crystal; space group; functional; shear modulus (Hill average) [GPa]; Young's modulus (Hill average) [GPa]; elastic constant C11 [GPa]; elastic constant C12 [GPa]; elastic constant C13 [GPa]; elastic constant C33 [GPa]
La2CoAuC; P4/mmm; MACE-MPA-0 (machine-learned potential); 30.72; 82.51; 142.3; 48.84; 46.35; 239.0